Crystal, Symmetry, System, Theory, Remark, Electron effective mass [m_e], lab value
In₃B₅N₈, No. 25, -, DFT (LDA), -, 0.28, -
Al2Se3, P-3m1, -, DFT (LDA), doubtful: the gap is so narrow that the bands may be inverted, 0.25, -
Al5P4As, I-4m2, -, LAK, doubtful, 0.38, -
GeSiO4, I-4m2, -, DFT (LDA), -, 0.41, -
Cs₃TaO₈, No. 121, (110) plane strained biaxially by -1.5%, DFT (LDA), -, 1.17, -
SrCaHf₂O₆, No. 123, -, DFT-PBEsol, -, 0.47, -
SrPbTi2O6, Fm-3m, -1.5% uniaxial strain along [111], DFT-PBE, -, 0.63, -
Cd₅S₄Te, No. 119, lattice fixed to that of Hg₅S₄Te, DFT-PBEsol, -, 0.07, -
Ag₄FCl₃, No. 123, (110) plane strained biaxially by +1%, PBE+D3(BJ), -, 0.29, -
Hf₂ZrGeO₈, No. 160, -, DFT-r2SCAN, doubtful, 1.69, -
MgSn₂GeO₄, No. 8, -, rev-vdW-DF2, -, 2.44, -
In2GaP3, Imm2, -, DFT-PBEsol, -, 0.07, -
21R-SiC, -, (0001) plane strained biaxially by +2%, RPBE, -, 0.43, "unstrained SiC (α, P63mc): electron mass = 0.6 m_e (averaged effective mass)"
KLiTa₂O₆, No. 155, -, DFT-PBEsol, -, 0.48, -
Na₅Sb₅P₆H₂, No. 8, +3% [100]/[010] shear strain, DFT-PBE, -, 0.43, -
WMoS₄, No. 160, uniaxially strained by -1.5% along [11̄00], PBE+D3(BJ), doubtful, 0.57, -
trigonal K₃NaCr₂O₈, -, -, DFT-PBEsol, doubtful, 4.88, -
In₂SeS, No. 187, -, PBE+D3(BJ), -, 0.10, -
K₃Cd₂Cl₇, No. 139, (100) plane strained biaxially by -1.5%, DFT-PBE, -, 0.44, -
MgZn2O3, Cmc21, -, PBEsol+D3(BJ), -, 0.23, -
In₂GaAlSe₆, No. 8, -, DFT-PBEsol, -, 0.15, -
NaInGeF₆, No. 216, -, DFT-PBEsol, doubtful, 0.99, -
ScBi₂AlO₆, No. 146, -, AM05, -, 0.56, -
CuCrOS, No. 6, -, DFT-PBEsol, doubtful, 0.65, -